Calculated properties

According to LDA, rhombohedral Lu6MoO12 in R-3 (remark: doubtful) has a harmonic mean of the directional hole effective masses of 2.006 m0.
According to PBEsol, Al3BN4 in R3m has a harmonic mean of the directional hole effective masses of 0.720 m0.
At the TPSS level, ScGe3O6H3 in R3m (remark: doubtful) shows a harmonic mean of the directional hole effective masses of 4.323 m0.
At the r2SCAN level, CsLiTeBr4Cl2 in C2 (at p = 2 GPa) (remark: doubtful: two programs disagree under PBEsol) shows a harmonic mean of the directional hole effective masses of 4.777 m0.
At the r2SCAN level, Ag2YGaGeO6 in C2 (at p = 6 GPa) shows a harmonic mean of the directional hole effective masses of 2.384 m0.
At the GLLB-SC level, CsRb2CdF5 in Immm ((100) in-plane biaxial strain of -2.25%, no out-of-plane cell relaxation) (remark: doubtful) shows a harmonic mean of the directional hole effective masses of 2.074 m0.
At the mBJ level, PbZrO3 in Amm2 shows a harmonic mean of the directional hole effective masses of 0.711 m0.
At the TASK level, InAl3BN5 in R3m shows a harmonic mean of the directional hole effective masses of 0.734 m0.
At the r2SCAN+D3(BJ) level, Ga2SnI6 in R3 shows a harmonic mean of the directional hole effective masses of 1.183 m0.
At the PBEsol level, MgCd3Zn2Se6 in Cm (-1% biaxial strain in the (001) plane) shows a harmonic mean of the directional hole effective masses of 0.252 m0, an E(ε) − E(0) of 1.298 meV/atom and a mean biaxial stress (tension positive) of -0.722 GPa.
According to rVV10, Ga2CS in P-4m2 has a harmonic mean of the directional hole effective masses of 0.317 m0.
At the rev-vdW-DF2 level, SnP2O6F2 in P-3 (remark: doubtful) shows a harmonic mean of the directional hole effective masses of 3.655 m0.
At the HSE06+D3 level, C6I6 in P21/c (remark: doubtful) shows a harmonic mean of the directional hole effective masses of 2.578 m0.
At the LDA level, Ge3Bi2Te6 in R-3m (shear strain of +3.6% between the [1-100] and [0001] directions) shows a harmonic mean of the directional hole effective masses of 0.049 m0, an E(ε) − E(0) of 4.467 meV/atom and a shear stress σs of 1.090 GPa.
At the rVV10 level, C3H6CrN2O6 in P21/m (remark: doubtful) shows a harmonic mean of the directional hole effective masses of 5.105 m0.
According to WC, NaCuBi2O2S2 in P-4m2 has a harmonic mean of the directional hole effective masses of 0.833 m0.